Computed values

formula, case, theory, remark, "harmonic-oscillator adsorption free energy at 10 Pa, 200 °C [eV]", "harmonic-oscillator adsorption free energy at 10 Pa, 300 °C [eV]", "harmonic-oscillator adsorption free energy at 10 Pa, 400 °C [eV]"
CH3NCH2 adsorbed on Ru/Si-terminated CsCl-type RuSi(110), -, optB88-vdW//rev-vdW-DF2, the same calculation in rev-vdW-DF2 missed its lab check on binding energies, 0.16, 0.45, 0.72
SiH2I2 adsorbed on Si-terminated C54-TiSi2(111), -, rev-vdW-DF2, "this method missed its lab check on binding energies; a pose with a barely broken bond is lower; some starts fell apart, so it may be short-lived", 0.76, 1.01, 1.27
adsorbed Al(CH3)Br2 on Mo(111), -, r2SCAN+rVV10//rev-vdW-DF2, the same calculation in rev-vdW-DF2 missed its lab check on binding energies, -2.82, -2.54, -2.26
MoO2Br2 adsorbed on Si-terminated tetragonal MoSi2(112), -, RPBE//rev-vdW-DF2, "the same calculation in rev-vdW-DF2 missed its lab check on binding energies; some starts fell apart, so it may be short-lived", 0.00, 0.29, 0.57
Hhfac adsorbed on Al-terminated θ-CuAl2(001), Hhfac: hexafluoroacetylacetone (enol), rev-vdW-DF2, this method missed its lab check on binding energies, -1.51, -1.20, -0.89
Al(CH3)2F(ads) on NiAl(110) with Al/Ni termination, -, optB88-vdW//rev-vdW-DF2, the same calculation in rev-vdW-DF2 missed its lab check on binding energies, -0.02, 0.25, 0.51
SiCl2 adsorbed on Ni(111), -, r2SCAN+rVV10//rev-vdW-DF2, the same calculation in rev-vdW-DF2 missed its lab check on binding energies, -2.03, -1.78, -1.53
Ru(chd)(CO)3 adsorbed on Ru(10-15), "chd: 1,3-cyclohexadiene", RPBE//rev-vdW-DF2, "the same calculation in rev-vdW-DF2 missed its lab check on binding energies; some starts fell apart, so it may be short-lived", 0.26, 0.61, 0.95